Calculations on one impact of a neutral 25 eV Ar atom on initially bare TiN(100), after 11.2 exchanges per nm² of N for 2 O (incident along the normal, aimed at a point 0.1 Å from the highest Ti atom, on a line that passes 0.10 Å from Ti at the top and 1.69 Å from O 0.4 Å above the top, slab at 0 K, depths below the host's highest atom, negative above it) with r2SCAN molecular dynamics (remark: one trajectory, not a mean) yield a depth of the projectile (at 1.2 fs) of -4.26 Å, a depth of the projectile (at 7.1 fs) of -3.61 Å, a depth of the projectile (at 13 fs) of -2.96 Å, a depth of the projectile (at 18.9 fs) of -2.32 Å, a depth of the projectile (at 26.2 fs) of -1.60 Å and a depth of the projectile (at 28.8 fs) of -1.42 Å. With r2SCAN molecular dynamics, we obtain for one impact of a neutral 50 eV Ar atom on Si(100)-(2×1), with one F on each dimer atom (incident at 75° from the normal, on a line that passes 1.24 Å from F 1.5 Å above the top and 0.74 Å from F 1.5 Å above the top, slab at 0 K, depths below the host's highest atom, negative above it) (remark: one trajectory, not a mean) a depth of the projectile (at 0.8 fs) of -4.26 Å, a depth of the projectile (at 5 fs) of -4.09 Å, a depth of the projectile (at 9.2 fs) of -3.93 Å, a depth of the projectile (at 13.4 fs) of -3.76 Å, a depth of the projectile (at 17.6 fs) of -3.60 Å and a depth of the projectile (at 21.8 fs) of -3.45 Å. Calculations on one impact of a neutral 50 eV Ar atom on (100) face of Si0.5Ge0.5 with a dimer reconstruction of 2×1 periodicity and one chemisorbed chlorine per dimer atom (incident along the normal, on a line that passes 1.58 Å from Cl 1.9 Å above the top and 1.82 Å from Si 2.5 Å below the top, slab at 0 K, depths below the host's highest atom, negative above it) with r2SCAN molecular dynamics (remark: the slab is thin for this impact; one trajectory, not a mean) yield a depth of the projectile (at 0.8 fs) of -5.21 Å, a depth of the projectile (at 5 fs) of -4.56 Å, a depth of the projectile (at 9.2 fs) of -3.91 Å, a depth of the projectile (at 13.5 fs) of -3.26 Å, a depth of the projectile (at 17.9 fs) of -2.61 Å and a depth of the projectile (at 22.6 fs) of -1.97 Å. With r2SCAN molecular dynamics, we obtain for one impact of a neutral 35 eV Ar atom on clean amorphous Al2O3 surface (incident along the normal, aimed at a point 0.1 Å from the middle of the widest gap between the top atoms, on a line that passes 0.60 Å from O 1.6 Å below the top and 1.78 Å from Al 1.7 Å below the top, slab at 0 K, depths below the host's highest atom, negative above it) (remark: one trajectory, not a mean; a learned potential made the glass) a depth of the projectile (at 32.8 fs) of 1.36 Å, a depth of the projectile (at 45.5 fs) of 1.87 Å, a depth of the projectile (at 101.2 fs) of 2.44 Å, a depth of the projectile (at 148.7 fs) of 1.62 Å, a depth of the projectile (at 202.8 fs) of -0.20 Å and a depth of the projectile (at 237.3 fs) of -1.42 Å.